[r2SCAN+rVV10 on rescaled rev-vdW-DF2 geometries] O adsorbed on Si-terminated PtSi(011), b<a<c axes, O at 1.3 atoms per nm², energetically preferred site (remark: the same calculation in rev-vdW-DF2 missed its lab check on pure metals; metastable, as a structure with a displaced host atom lies lower): adsorption energy (O taken from gaseous H2O minus H2, negative if exothermic) = -0.41 eV
[r2SCAN+rVV10 on rescaled rev-vdW-DF2 geometries] N adsorbed on Al/Rh-terminated RhAl(110), 1.3 N atoms per nm², energetically preferred site (remark: the same calculation in rev-vdW-DF2 missed its lab check on pure metals): adsorption energy (N taken from gaseous NH3 minus 3/2 H2, negative if exothermic) = 1.13 eV
[RPBE-D3(0) on r2SCAN+rVV10 geometries] one N2 molecule on free-standing graphene with a divacancy whose 4 rim atoms are replaced by N (remark: r2SCAN+rVV10 missed its lab check on the few such cases measured): adsorption energy (in its physisorption well, negative if bound) = -0.143 eV
[RPBE//r2SCAN+rVV10] clean β2(2×4)-reconstructed InAs(001), reaction As4(g) → As4* (adsorption of a growth species), lateral cell area of 2.96 nm² (remark: not checked against measurements): adsorption energy (negative if bound) = 0.12 eV
[BEEF-vdW on rescaled rev-vdW-DF2 geometries] H adsorbed on Al/Ru-terminated RuAl(110), 1.3 H atoms per nm², energetically preferred site (remark: the same calculation in rev-vdW-DF2 missed its lab check on pure metals): adsorption energy (H taken from gaseous ½ H2, negative if exothermic) = -0.49 eV
[r2SCAN+rVV10 on rescaled rev-vdW-DF2 geometries] B adsorbed on Al-terminated Al3Ti(110), 1.4 B atoms per nm², energetically preferred site (remark: the same calculation in rev-vdW-DF2 missed its lab check on pure metals): adsorption energy (B taken from gaseous BH3 minus 3/2 H2, negative if exothermic) = 0.37 eV
[r2SCAN+rVV10 on rescaled rev-vdW-DF2 geometries] B(ads) on the Mo (111) facet, 1.9 B atoms per nm², energetically preferred site (remark: the same calculation in rev-vdW-DF2 missed its lab check on pure metals): adsorption energy (B taken from gaseous BH3 minus 3/2 H2, negative if exothermic) = -1.22 eV
[RPBE-D3(0) on r2SCAN+rVV10 geometries] one HF molecule on free-standing monolayer h-BN with a triangular 16-atom hole (ten B and six N) whose 12 rim atoms are replaced by O, two-sided asymmetry of the relaxed defect, with one side defined as upper (remark: r2SCAN+rVV10 missed its lab check on the few such cases measured): adsorption energy (in its physisorption well on the upper side, negative if bound) = -0.360 eV, adsorption energy (in its physisorption well on the way out below, negative if bound) = -0.290 eV